DFT results

Compound & Case & Functional & Remark & Result \\
\hline
NEt3 adsorbed on amorphous SiO2 with 4.1 OH per nm² & coverage 0.69 per nm², intact & r²SCAN+rVV10 & one small patch, and a learned potential made the glass; the surface is metastable, as it has a lower form; at best metastable, as a reacted form is lower in r2SCAN+rVV10 & deformation energy of the surface 0.23 eV; deformation energy of the adsorbate 0.04 eV; adsorbate-slab interaction energy, excluding deformation energies -1.30 eV; Ec^nl contribution to E_ads -0.34 eV \\
InCp adsorbed on hydroxylated wurtzite ZnO(10-10), with 3.0 terminal OH, 3.0 bridging OH and 3.0 H2O per nm² & intact molecule, surface coverage 0.75 nm^-2 & r²SCAN+rVV10 & - & deformation energy of the surface 0.04 eV; deformation energy of the adsorbate 0.00 eV; adsorbate-slab interaction energy, excluding deformation energies -0.59 eV; Ec^nl contribution to E_ads -0.31 eV \\
amorphous Si3N4 with 4.3 NH2 and 4.3 NH per nm², with adsorbed HCl & intact molecule, surface coverage 0.86 nm^-2 & r²SCAN+rVV10 & one small patch, and a learned potential made the glass; the surface is metastable, as it has a lower form; at best metastable, as a reacted form is lower in r2SCAN+rVV10 & deformation energy of the surface 0.01 eV; deformation energy of the adsorbate 0.00 eV; adsorbate-slab interaction energy, excluding deformation energies -0.25 eV; Ec^nl contribution to E_ads -0.11 eV; change in zero-point energy upon adsorption 0.04 eV; top harmonic vibrational wavenumber of the adsorbate 2920 cm⁻¹ \\
HF adsorbed on Ru(0001), with a full layer of H in fcc hollows & coverage 0.99 per nm², intact & r²SCAN+rVV10 & - & deformation energy of the surface 0.00 eV; deformation energy of the adsorbate 0.01 eV; adsorbate-slab interaction energy, excluding deformation energies -0.18 eV; Ec^nl contribution to E_ads -0.07 eV; change in zero-point energy upon adsorption 0.01 eV; top harmonic vibrational wavenumber of the adsorbate 3919 cm⁻¹ \\
GaMe3 adsorbed on fluorinated α-Al2O3(0001), with 15.3 bridging F per nm² & intact molecule, surface coverage 0.73 nm^-2 & r²SCAN+rVV10 & - & deformation energy of the surface 0.00 eV; deformation energy of the adsorbate 0.01 eV; adsorbate-slab interaction energy, excluding deformation energies -0.41 eV; Ec^nl contribution to E_ads -0.29 eV \\
aniline adsorbed on fluorinated monoclinic HfO2(-111), with 18.3 F per nm² & intact molecule, surface coverage 0.76 nm^-2 & r²SCAN+rVV10 & the surface is metastable, as it has a lower form; a bond of the surface opens & deformation energy of the surface 1.17 eV; deformation energy of the adsorbate 0.09 eV; adsorbate-slab interaction energy, excluding deformation energies -2.83 eV; Ec^nl contribution to E_ads -0.33 eV \\
thiophene adsorbed on bare NiSi(010), in the setting Pnma, whose b is the shortest axis & intact molecule, surface coverage 0.89 nm^-2 & r²SCAN+rVV10 & the thin slab distorts; the surface is metastable, as it has a lower form & deformation energy of the surface 0.46 eV; deformation energy of the adsorbate 2.82 eV; adsorbate-slab interaction energy, excluding deformation energies -5.59 eV; Ec^nl contribution to E_ads -0.52 eV \\
pyrrole adsorbed on bare cubic TaN(100), distorted & intact molecule, surface coverage 0.65 nm^-2 & r²SCAN+rVV10 & the thin slab distorts; the surface is metastable, as it has a lower form & deformation energy of the surface 0.82 eV; deformation energy of the adsorbate 3.25 eV; adsorbate-slab interaction energy, excluding deformation energies -6.09 eV; Ec^nl contribution to E_ads -0.54 eV \\
SF6 adsorbed on the clean Rh(111) surface & intact molecule, surface coverage 1.01 nm^-2 & r²SCAN+rVV10 & at best metastable, as a reacted form is lower in r2SCAN+rVV10 & deformation energy of the surface 0.00 eV; deformation energy of the adsorbate 0.00 eV; adsorbate-slab interaction energy, excluding deformation energies -0.32 eV; Ec^nl contribution to E_ads -0.26 eV \\
SiMe3(OMe) adsorbed on bare β-Mo2N(001) & coverage 0.69 per nm², intact & r²SCAN+rVV10 & the surface is metastable, as it has a lower form & deformation energy of the surface 0.10 eV; deformation energy of the adsorbate 0.17 eV; adsorbate-slab interaction energy, excluding deformation energies -1.56 eV; Ec^nl contribution to E_ads -0.58 eV \\
atomic F adsorbed on Ge(100)-(2×1), with one SH and one H on each dimer, and every SH on the same side of the row & coverage 0.78 per nm² & r²SCAN+rVV10 & a bond of the surface opens & deformation energy of the surface 1.48 eV; adsorbate-slab interaction energy, excluding deformation energies -4.92 eV; Ec^nl contribution to E_ads -0.09 eV; change in zero-point energy upon adsorption 0.05 eV; top harmonic vibrational wavenumber of the adsorbate 577 cm⁻¹ \\
SiH4 on clean NiO(100) & intact molecule, surface coverage 0.73 nm^-2 & r²SCAN+rVV10 & no Hubbard U & deformation energy of the surface 0.48 eV; deformation energy of the adsorbate 2.55 eV; adsorbate-slab interaction energy, excluding deformation energies -3.89 eV; Ec^nl contribution to E_ads -0.26 eV; change in zero-point energy upon adsorption 0.07 eV; top harmonic vibrational wavenumber of the adsorbate 2150 cm⁻¹ \\
TiCl4 on the clean Ti-terminated TiN(111) surface & intact molecule, surface coverage 1.08 nm^-2 & r²SCAN+rVV10 & partly dissociated, with a bond stretched by over 18%; may include a change of the slab's magnetic state; the slab's magnetism is unchecked; the slab's magnetism is probably much exaggerated; at best metastable, as a reacted form is lower in r2SCAN+rVV10 & deformation energy of the surface 0.16 eV; deformation energy of the adsorbate 5.48 eV; adsorbate-slab interaction energy, excluding deformation energies -11.28 eV; Ec^nl contribution to E_ads -0.73 eV; change in zero-point energy upon adsorption 0.00 eV; top harmonic vibrational wavenumber of the adsorbate 323 cm⁻¹ \\
BCl3 adsorbed on GaN(0001) with OH on 3/4 of the top Ga atoms and H2O on the remaining 1/4 & intact molecule, surface coverage 0.95 nm^-2 & r²SCAN+rVV10 & the slab has an unscreened polarization field; the surface is metastable, as it has a lower form; at best metastable, as a reacted form is lower in r2SCAN+rVV10; a bond of the surface opens & deformation energy of the surface 2.59 eV; deformation energy of the adsorbate 2.66 eV; adsorbate-slab interaction energy, excluding deformation energies -6.99 eV; Ec^nl contribution to E_ads -0.37 eV; change in zero-point energy upon adsorption 0.03 eV; top harmonic vibrational wavenumber of the adsorbate 1261 cm⁻¹ \\
Si2Cl6 adsorbed on the clean Cu(111) surface & intact molecule, surface coverage 1.14 nm^-2 & r²SCAN+rVV10 & at best metastable, as a reacted form is lower in r2SCAN+rVV10 & deformation energy of the surface 0.01 eV; deformation energy of the adsorbate 0.08 eV; adsorbate-slab interaction energy, excluding deformation energies -0.73 eV; Ec^nl contribution to E_ads -0.59 eV \\
TaF5 on clean NiAl(110) & intact molecule, surface coverage 1.08 nm^-2 & r²SCAN+rVV10 & - & deformation energy of the surface 0.19 eV; deformation energy of the adsorbate 3.51 eV; adsorbate-slab interaction energy, excluding deformation energies -5.40 eV; Ec^nl contribution to E_ads -0.39 eV; change in zero-point energy upon adsorption 0.02 eV; top harmonic vibrational wavenumber of the adsorbate 680 cm⁻¹ \\
NH3 adsorbed on the clean Ir(111) surface & intact molecule, surface coverage 0.98 nm^-2 & r²SCAN+rVV10 & - & deformation energy of the surface 0.06 eV; deformation energy of the adsorbate 0.01 eV; adsorbate-slab interaction energy, excluding deformation energies -1.48 eV; Ec^nl contribution to E_ads -0.21 eV; change in zero-point energy upon adsorption 0.13 eV; top harmonic vibrational wavenumber of the adsorbate 3535 cm⁻¹ \\
Pt(MeCp)Me3 adsorbed on hydroxylated monoclinic ZrO2(-111), with 4.5 bridging OH per nm² & intact molecule, surface coverage 0.75 nm^-2 & r²SCAN+rVV10 & - & deformation energy of the surface 0.07 eV; deformation energy of the adsorbate 0.03 eV; adsorbate-slab interaction energy, excluding deformation energies -1.03 eV; Ec^nl contribution to E_ads -0.53 eV \\
AlCl3 adsorption complex on OH-covered amorphous InGaZnO4, with 6.9 OH groups/nm² & intact molecule, surface coverage 0.86 nm^-2 & r²SCAN+rVV10 & one small patch, and a learned potential made the glass; the surface is metastable, as it has a lower form; a bond of the surface opens & deformation energy of the surface 1.49 eV; deformation energy of the adsorbate 1.06 eV; adsorbate-slab interaction energy, excluding deformation energies -5.51 eV; Ec^nl contribution to E_ads -0.44 eV; change in zero-point energy upon adsorption 0.04 eV; top harmonic vibrational wavenumber of the adsorbate 795 cm⁻¹ \\
W(NtBu)2(NMe2)2 adsorbed on Si(111), with one CH3 on each top Si atom & coverage 0.65 per nm², intact & r²SCAN+rVV10 & - & deformation energy of the surface 0.00 eV; deformation energy of the adsorbate 0.01 eV; adsorbate-slab interaction energy, excluding deformation energies -0.63 eV; Ec^nl contribution to E_ads -0.52 eV \\
HfCl4/m-WO3(001) (clean surface) & intact molecule, surface coverage 0.92 nm^-2 & r²SCAN+rVV10 & - & deformation energy of the surface 0.98 eV; deformation energy of the adsorbate 0.79 eV; adsorbate-slab interaction energy, excluding deformation energies -3.36 eV; Ec^nl contribution to E_ads -0.60 eV; change in zero-point energy upon adsorption 0.03 eV; top harmonic vibrational wavenumber of the adsorbate 384 cm⁻¹ \\
PH3(ads) on freestanding ML-WS2 & intact molecule, surface coverage 0.72 nm^-2 & r²SCAN+rVV10 & - & deformation energy of the surface 0.00 eV; deformation energy of the adsorbate 0.00 eV; adsorbate-slab interaction energy, excluding deformation energies -0.17 eV; Ec^nl contribution to E_ads -0.12 eV; change in zero-point energy upon adsorption 0.03 eV; top harmonic vibrational wavenumber of the adsorbate 2400 cm⁻¹ \\
CO adsorbed on W(110), with half a layer of O in threefold hollows (2×1) & coverage 0.88 per nm², intact & r²SCAN+rVV10 & - & deformation energy of the surface 0.30 eV; deformation energy of the adsorbate 0.06 eV; adsorbate-slab interaction energy, excluding deformation energies -1.85 eV; Ec^nl contribution to E_ads -0.19 eV; change in zero-point energy upon adsorption 0.07 eV; top harmonic vibrational wavenumber of the adsorbate 1940 cm⁻¹ \\
RuO4 adsorbed on unsupported graphene & intact molecule, surface coverage 0.77 nm^-2 & r²SCAN+rVV10 & - & deformation energy of the surface 0.00 eV; deformation energy of the adsorbate 0.01 eV; adsorbate-slab interaction energy, excluding deformation energies -0.49 eV; Ec^nl contribution to E_ads -0.21 eV; change in zero-point energy upon adsorption 0.00 eV; top harmonic vibrational wavenumber of the adsorbate 969 cm⁻¹ \\